First-principles data

When Hf5RhIr4 (P4/mmm) is calculated with MACE-MPA-0 (machine-learned potential), the lowest q = 0 optical phonon frequency ν_opt (minus sign if imaginary) is 31.85 1/cm.